r²SCAN gives Pb$_2$As$_2$O$_7$ in C2/m an electrons per atom (filled shells, As 4p) of 1.2, a band centre from the valence band top (filled shells, As 4p) of -5.41 eV, an electrons per atom (filled shells, O 2p) of 5.0 and a band centre from the valence band top (filled shells, O 2p) of -3.15 eV. r²SCAN predicts that Hf$_3$Au$_4$Ge$_2$ in P$\bar{6}$2m has an electrons per atom (filled shells, Ge 4p) of 3.3 and a band centre from the Fermi level (filled shells, Ge 4p) of -4.18 eV. r²SCAN+rVV10 gives ordered Cs$_{0.5}$K$_{0.5}$GaCl$_4$ in R$\bar{3}$ an electrons per atom (filled shells, Cs 5p) of 6.0, a band centre from the valence band top (filled shells, Cs 5p) of -5.42 eV, an electrons per atom (filled shells, K 3p) of 6.0, a band centre from the valence band top (filled shells, K 3p) of -10.89 eV, an electrons per atom (filled shells, Ga 4s) of 0.8 and a band centre from the valence band top (filled shells, Ga 4s) of -7.25 eV. r²SCAN gives MgMnAu$_6$ in C2/m an electrons per atom (filled shells, Mn 3d) of 5.4, a band centre from the Fermi level (filled shells, Mn 3d) of -3.60 eV, an electrons per atom (filled shells, Au 5d) of 9.8 and a band centre from the Fermi level (filled shells, Au 5d) of -4.75 eV. r²SCAN+U predicts that Ni15O28 in P1 has an electrons per atom (filled shells, Ni 3d) of 8.0, a band centre from the valence band top (filled shells, Ni 3d) of -4.22 eV, an electrons per atom (filled shells, O 2p) of 4.8 and a band centre from the valence band top (filled shells, O 2p) of -3.79 eV. r²SCAN+U gives Rb$_4$CuPu$_3$O$_{12}$ in P1 an electrons per atom (filled shells, Rb 4p) of 5.9, a band centre from the valence band top (filled shells, Rb 4p) of -9.37 eV, an electrons per atom (filled shells, Cu 3d) of 9.6, a band centre from the valence band top (filled shells, Cu 3d) of -0.67 eV, an electrons per atom (filled shells, Pu 6d) of 1.7 and a band centre from the valence band top (filled shells, Pu 6d) of -3.69 eV. r²SCAN gives Sr$_3$Ga$_4$ in Cmcm an electrons per atom (filled shells, Ga 4s) of 1.3, a band centre from the Fermi level (filled shells, Ga 4s) of -6.00 eV, an electrons per atom (filled shells, Ga 4p) of 2.6 and a band centre from the Fermi level (filled shells, Ga 4p) of -1.98 eV. r²SCAN predicts that Zr$_5$Ga$_2$C$_3$ in R$\bar{3}$m has an electrons per atom (filled shells, Zr 4d) of 2.8, an electrons per atom (filled shells, Ga 4s) of 1.3, a band centre from the Fermi level (filled shells, Ga 4s) of -5.63 eV, an electrons per atom (filled shells, Ga 4p) of 2.2, a band centre from the Fermi level (filled shells, Ga 4p) of -1.74 eV and an electrons per atom (filled shells, C 2p) of 3.3. r²SCAN predicts that Sr$_3$Ga$_2$Al$_4$ in C2/m has an electrons per atom (filled shells, Ga 4s) of 1.2, a band centre from the Fermi level (filled shells, Ga 4s) of -6.56 eV, an electrons per atom (filled shells, Ga 4p) of 2.6, a band centre from the Fermi level (filled shells, Ga 4p) of -2.38 eV, an electrons per atom (filled shells, Al 3p) of 2.5 and a band centre from the Fermi level (filled shells, Al 3p) of -2.17 eV. r²SCAN predicts that La$_2$PdAl$_4$Ge$_2$ in I4/mmm has an electrons per atom (filled shells, Al 3p) of 1.9, a band centre from the Fermi level (filled shells, Al 3p) of -3.91 eV, an electrons per atom (filled shells, Ge 4s) of 1.3, a band centre from the Fermi level (filled shells, Ge 4s) of -8.57 eV, an electrons per atom (filled shells, Ge 4p) of 2.8 and a band centre from the Fermi level (filled shells, Ge 4p) of -2.76 eV. r²SCAN gives melilite-type Ba$_2$MgGe$_2$O$_7$ an electrons per atom (filled shells, Ba 5p) of 5.9, a band centre from the valence band top (filled shells, Ba 5p) of -9.78 eV, an electrons per atom (filled shells, Ge 4s) of 0.5, a band centre from the valence band top (filled shells, Ge 4s) of -6.09 eV, an electrons per atom (filled shells, Ge 4p) of 1.0 and a band centre from the valence band top (filled shells, Ge 4p) of -3.09 eV. r²SCAN gives YCu$_4$Ge$_2$ in Cmmm an electrons per atom (filled shells, Y 4d) of 2.2, a band centre from the Fermi level (filled shells, Y 4d) of -2.75 eV, an electrons per atom (filled shells, Cu 3d) of 9.7, a band centre from the Fermi level (filled shells, Cu 3d) of -3.31 eV, an electrons per atom (filled shells, Ge 4s) of 1.4 and a band centre from the Fermi level (filled shells, Ge 4s) of -9.42 eV. r²SCAN predicts that TiMnRhGa in I$\bar{4}$m2 has an electrons per atom (filled shells, Ga 4s) of 1.2, a band centre from the valence band top (filled shells, Ga 4s) of -7.57 eV, an electrons per atom (filled shells, Ga 4p) of 2.8 and a band centre from the valence band top (filled shells, Ga 4p) of -3.41 eV. r²SCAN+rVV10 predicts that Cs$_4$Ce$_3$YSe$_8$ in R$\bar{3}$m has an electrons per atom (filled shells, Cs 5p) of 6.0, a band centre from the valence band top (filled shells, Cs 5p) of -9.49 eV, an electrons per atom (filled shells, Ce 5d) of 1.7, an electrons per atom (filled shells, Ce 4f) of 1.2, a band centre from the valence band top (filled shells, Ce 4f) of -0.24 eV and an electrons per atom (filled shells, Y 4d) of 1.7. r²SCAN+rVV10 predicts that C30H24N4O2 in P1 has an electrons per atom (filled shells, C 2p) of 2.7, a band centre from the valence band top (filled shells, C 2p) of -5.14 eV, an electrons per atom (filled shells, H 1s) of 0.7, a band centre from the valence band top (filled shells, H 1s) of -5.97 eV, an electrons per atom (filled shells, O 2p) of 4.6 and a band centre from the valence band top (filled shells, O 2p) of -4.66 eV. r²SCAN predicts that Nb$_4$Ir$_5$Ga in Pmmm has an electrons per atom (filled shells, Ga 4p) of 2.3 and a band centre from the Fermi level (filled shells, Ga 4p) of -4.47 eV.